DFT (PBEsol) gives Cr₃Hf₂ZrN₆ (space group Amm2, no. 38) (at 8 GPa) a density of electronic states g(E) within roughly 0.4 eV on either side of the Fermi level of 0.338 states/eV per atom, a spin polarization around the Fermi energy of 3.48 % and a largest local spin magnetic moment μ_spin of 2.477 μB.
DFT (PBEsol) predicts that Ta₃Mo₂CrN₆ (space group C2/m, no. 12) (-2.25% biaxial strain in the (001) plane) has a density of electronic states g(E) within roughly 0.4 eV on either side of the Fermi level of 0.370 states/eV per atom.